Q: What does DFT-PBEsol give for Sn2WSiO8 (R3m)?
A: The formation energy from the elements is -1.81 eV atom⁻¹.

Q: What does DFT (LDA) give for trigonal Al$_3$As$_2$Sb (P3m1)?
A: The formation energy from the elements is -0.33 eV atom⁻¹.

Task: estimate the PET-MAD-S 1.6 (machine-learned potential) result for hexagonal Ag$_4$C$_2$N$_3$F$_3$ (P$\bar{6}$2m) (remark: doubtful: it includes the strain energy of another functional's geometry).
Answer: formation energy from the elements 0.35 eV atom⁻¹

Task: estimate the rev-vdW-DF2 result for rhombohedral MnPTe$_3$ (R$\bar{3}$).
Answer: formation energy from the elements 0.01 eV atom⁻¹

Task: estimate the MACE-MPA-0 (machine-learned potential) result for orthorhombic Zr$_2$BaSrO$_6$ (Pmm2).
Answer: formation energy from the elements -3.37 eV atom⁻¹

Q: What does DFT (LDA) give for trigonal Ga$_2$InP$_3$ (P3m1)?
A: The formation energy from the elements is -0.31 eV atom⁻¹.

Task: estimate the DFT-r2SCAN result for rhombohedral CoAg (R$\bar{3}$m) (remark: doubtful: it includes the strain energy of another functional's geometry).
Answer: formation energy from the elements 0.42 eV atom⁻¹

Experimentally, InS (Pnnm) has a formation enthalpy of -33.6 kcal/mol (298 K, combustion calorimetry).
Task: estimate the r2SCAN+rVV10 result for hexagonal indium monosulfide (P6$_3$/mmc) (started as P63/mmc).
Answer: formation energy from the elements -0.75 eV atom⁻¹

Task: estimate the PBE+U result for tetragonal MoCoLiO$_4$ (P4$_1$22).
Answer: formation energy from the elements -1.93 eV atom⁻¹

Q: What does rVV10 give for Ge2Ga2Te5 (P-3m1)?
A: The formation energy from the elements is -0.12 eV atom⁻¹.

Task: estimate the r2SCAN+rVV10 result for trigonal Ga$_4$TeSe$_3$ (P3m1) (remark: doubtful: it includes the strain energy of another functional's geometry).
Answer: formation energy from the elements -0.58 eV atom⁻¹

Q: What does PBE+U give for Mn2SO4F2 (C2/c)?
A: The formation energy from the elements is -2.29 eV atom⁻¹.